DFT (r2SCAN) run on zincblende Si₀.₅Ge₀.₅, Tc-on-Si substitution, an ordered alloy, net spin 2 μB at charge +1 and 1 μB at charge 0 (remark: one charge would lose its carrier to a band) finished: ΔQ (+1/0) = 0.89 amu^½ Å, maximum atomic displacement between charge states +1 and 0 = 0.04 angstrom
transition-state theory on ωB97M-V//r2SCAN+rVV10 run on otherwise H-covered Ge(001)-2×1 under −3.0% in-plane strain, reaction Cl* + H* → HCl(g) (recombinative desorption; both atoms leave one Ge atom) with both atoms from the first of two neighbouring top atoms that aren't dimerised (GeH-Cl and GeH-H), 2.41 nm² cell (remark: r2SCAN+rVV10 missed its lab check on barriers) finished: log10 of k in 1/s for the activated step at a temperature of 300 °C = -4.6, log10 of k in 1/s for the activated step at a temperature of 400 °C = -1.9, log10 of k in 1/s for the activated step at a temperature of 500 °C = 0.2